Computed values

C9H6S2 [P-1, #2] by r2SCAN+rVV10 shifted to the HSE06 gap => real part of the refractive index at 589 nm with the electric field 21° off the a axis 1.71, real part of the refractive index at 589 nm with the electric field 42° off the b axis 2.17, 589 nm refractive index for polarization 46° off the c-axis 3.12
KMnP4O12 [C2/m, #12] by r2SCAN+U shifted to the HSE06 gap => 589 nm refractive index for polarization 34° off the c-axis 1.56, refractive index for 589 nm light polarised parallel to the b-axis 1.56, real part of the refractive index at 589 nm with the electric field 22° off the a axis 1.62
Cs2Cu3SnF12 [P2_1/c, #14] by r2SCAN shifted to the HSE06 gap => refractive index at 589 nm normal to the bc plane 1.44, real part of the refractive index for E ∥ c at 589 nm 1.50, refractive index for 589 nm light polarised parallel to the b-axis 1.51
Tb2ZrS5 [Pnma, #62] by r2SCAN shifted to the HSE06 gap => index of refraction for a-polarized light (589 nm) 3.03, refractive index for 589 nm light polarised parallel to the b-axis 3.14, real part of the refractive index for E ∥ c at 589 nm 3.02
Sr2CrOsO6 [R-3, #148] by r2SCAN+U shifted to the HSE06 gap => refractive index for 589 nm light polarised normal to the c axis 2.49, real part of the refractive index for E ∥ c at 589 nm 2.48
K2AlBr5 [I4mm, #107] by r2SCAN+rVV10 shifted to the HSE06 gap => refractive index for 589 nm light polarised normal to the c axis 1.76, real part of the refractive index for E ∥ c at 589 nm 1.71
Zr2Sb2S7 [Imm2, #44] by r2SCAN+rVV10 shifted to the HSE06 gap => index of refraction for a-polarized light (589 nm) 3.33, refractive index for 589 nm light polarised parallel to the b-axis 3.94, real part of the refractive index for E ∥ c at 589 nm 3.01
ZnAu2F8 [C2/m, #12] by r2SCAN+rVV10 shifted to the HSE06 gap => n(589 nm, E ⊥ ab) 1.57, refractive index for 589 nm light polarised parallel to the b-axis 1.85, index of refraction for a-polarized light (589 nm) 1.88
RbAgCeCl6 [P-31c] by r2SCAN+rVV10 shifted to the HSE06 gap => refractive index for 589 nm light polarised normal to the c axis 2.40, real part of the refractive index for E ∥ c at 589 nm 1.85
C17H14Cu2I2NP [P-1] by r2SCAN+rVV10 shifted to the HSE06 gap => 589 nm refractive index for polarization 42° off the c-axis 1.96, real part of the refractive index at 589 nm with the electric field 23° off the b axis 2.04, real part of the refractive index at 589 nm with the electric field 47° off the a axis 2.06
CsSb2O4(PO4) [C2/m, #12] by r2SCAN shifted to the HSE06 gap => n(589 nm, E ⊥ ab) 1.68, index of refraction for a-polarized light (589 nm) 1.71, refractive index for 589 nm light polarised parallel to the b-axis 1.71
CsNpSbO6 [Imma, #74] by r2SCAN shifted to the HSE06 gap => index of refraction for a-polarized light (589 nm) 2.07, refractive index for 589 nm light polarised parallel to the b-axis 2.09, real part of the refractive index for E ∥ c at 589 nm 2.06
Sr(BH4)2 [Pbcn, #60] by r2SCAN shifted to the HSE06 gap => index of refraction for a-polarized light (589 nm) 1.62, refractive index for 589 nm light polarised parallel to the b-axis 1.63, real part of the refractive index for E ∥ c at 589 nm 1.64
Cu2InBS4 [I-4, #82] by r2SCAN shifted to the HSE06 gap => refractive index for 589 nm light polarised normal to the c axis 2.85, real part of the refractive index for E ∥ c at 589 nm 2.88
Sr(SeH)I [P6_3mc, #186] by r2SCAN+rVV10 shifted to the HSE06 gap => refractive index for 589 nm light polarised normal to the c axis 1.96, real part of the refractive index for E ∥ c at 589 nm 1.95
Bi4O5Br2 [P21] by r2SCAN shifted to the HSE06 gap + SOC => real part of the refractive index at 589 nm with the electric field 29° off the a axis 2.39, refractive index for 589 nm light polarised parallel to the b-axis 2.48, 589 nm refractive index for polarization 37° off the c-axis 2.49
TlTcCl4 [P-1, #2] by r2SCAN+rVV10 shifted to the HSE06 gap => principal refractive index at 589 nm (axis close to the bc-plane normal) 2.25, 589 nm refractive index for polarization 18° off the c-axis 2.49, real part of the refractive index at 589 nm with the electric field 44° off the b axis 2.53
KErO2 [R-3m, #166] by r2SCAN shifted to the HSE06 gap => refractive index for 589 nm light polarised normal to the c axis 1.85, real part of the refractive index for E ∥ c at 589 nm 1.78
C8H16N4S2 [P-1] by r2SCAN+rVV10 shifted to the HSE06 gap => 589 nm refractive index for polarization 34° off the c-axis 1.66, real part of the refractive index at 589 nm with the electric field 25° off the b axis 1.79, real part of the refractive index at 589 nm with the electric field 10° off the a axis 1.99
Cs3AcSb2O8 [P-3m1] by r2SCAN shifted to the HSE06 gap => refractive index for 589 nm light polarised normal to the c axis 1.76, real part of the refractive index for E ∥ c at 589 nm 1.80
KMn(HCO2)3 [C2/c] by r2SCAN+U shifted to the HSE06 gap => real part of the refractive index at 589 nm with the electric field 33° off the a axis 1.51, 589 nm refractive index for polarization 37° off the c-axis 1.60, refractive index for 589 nm light polarised parallel to the b-axis 1.62
Ca5Au2N4 [P4/ncc, #130] by r2SCAN shifted to the HSE06 gap => refractive index for 589 nm light polarised normal to the c axis 2.52, real part of the refractive index for E ∥ c at 589 nm 3.24
AgPuO3 [Pnma, #62] by r2SCAN shifted to the HSE06 gap => index of refraction for a-polarized light (589 nm) 3.35, refractive index for 589 nm light polarised parallel to the b-axis 3.24, real part of the refractive index for E ∥ c at 589 nm 3.28
ZnSnP4O12 [C2/c, #15] by r2SCAN shifted to the HSE06 gap => 589 nm refractive index for polarization 4° off the c-axis 1.72, refractive index for 589 nm light polarised parallel to the b-axis 1.74, principal refractive index at 589 nm (axis close to the bc-plane normal) 1.77
AgMoBrCl6 [P1, #1] by r2SCAN+rVV10 shifted to the HSE06 gap => 589 nm refractive index for polarization 51° off the c-axis 0.35, real part of the refractive index at 589 nm with the electric field 54° off the b axis 2.25, real part of the refractive index at 589 nm with the electric field 36° off the b axis 2.73
CrHfSnO6 [P-31c, #163] by r2SCAN+U shifted to the HSE06 gap => refractive index for 589 nm light polarised normal to the c axis 2.79, real part of the refractive index for E ∥ c at 589 nm 3.08
AgCuFeF6 [C2/c, #15] by r2SCAN+U shifted to the HSE06 gap => real part of the refractive index at 589 nm with the electric field 40° off the a axis 1.59, refractive index for 589 nm light polarised parallel to the b-axis 1.70, 589 nm refractive index for polarization 41° off the c-axis 1.72
PrP5 [P2_1/m, #11] by r2SCAN shifted to the HSE06 gap => 589 nm refractive index for polarization 3° off the c-axis 3.46, principal refractive index at 589 nm (axis close to the bc-plane normal) 3.78, refractive index for 589 nm light polarised parallel to the b-axis 3.79
K2C3O3N3H [Cmcm, #63] by r2SCAN shifted to the HSE06 gap => index of refraction for a-polarized light (589 nm) 1.78, refractive index for 589 nm light polarised parallel to the b-axis 1.83, real part of the refractive index for E ∥ c at 589 nm 1.48
BaCaV2O7 [Pnma, #62] by r2SCAN shifted to the HSE06 gap => index of refraction for a-polarized light (589 nm) 1.98, refractive index for 589 nm light polarised parallel to the b-axis 1.97, real part of the refractive index for E ∥ c at 589 nm 1.98
Ca2(Cl2)(SO4)2 [C2/m, #12] by r2SCAN shifted to the HSE06 gap => refractive index for 589 nm light polarised parallel to the b-axis 1.57, index of refraction for a-polarized light (589 nm) 1.58, n(589 nm, E ⊥ ab) 1.69
In2CrF8 [C2/m, #12] by r2SCAN+U shifted to the HSE06 gap => real part of the refractive index at 589 nm with the electric field 36° off the a axis 1.54, 589 nm refractive index for polarization 49° off the c-axis 1.59, refractive index for 589 nm light polarised parallel to the b-axis 1.63